Computed values

1. α-cristobalite SiO2(101) at a single-silanol coverage of 4.9 groups/nm², etch step (*O)3Si(SH) + HCl(g) → (*O)2SiCl(SH) + *OH (HCl breaking the Si-O back bond), computational cell spanning 1.63 nm² in the surface plane: r²SCAN+rVV10 position of the slab's highest filled level prior to reaction, with the vacuum level set to zero -7.30 eV, E_LUMO − E_vac of the slab before reaction -1.63 eV, outward dipole moment of the cell at the TS relative to the unreacted surface -0.28 e Å
2. Si(100)-2×1 with the dangling bond of every dimer atom saturated by one F, etch step (*Si)2(*SiF)SiF + CF2(g) → (*Si)2SiF-CF2-*SiF (CF2 inserting into the Si-Si dimer bond), computational cell spanning 1.18 nm² in the surface plane: r²SCAN+rVV10 (remark: its k-points omit Γ, so the gap may be too wide) position of the slab's highest filled level prior to reaction, with the vacuum level set to zero -6.77 eV, E_LUMO − E_vac of the slab before reaction -5.34 eV
3. β-Si3N4(0001) with 6.0 NH2 and 6.0 NH per nm², after replacing 6.0 NH2 per nm² by F, 1.50 nm² cell: HSE06//r²SCAN+rVV10 slab VBM vs. vacuum -6.91 eV, E_CBM − E_vac of the slab -1.86 eV